Q: What does r2SCAN with spin–orbit coupling give for InAsO4·H2O [P-1]?
A: The VB spin splitting is 0.00 meV, the spin-splitting parameter α of the valence band is 0.00 eV Å, the spin-orbit-induced spin splitting in the conduction band is 0.00 meV and the conduction-band spin-splitting constant α is 0.00 eV Å.

Task: estimate the r2SCAN meta-GGA result for Cu2Hf4S [#12].
Answer: elastic stiffness constant C46 11.6 GPa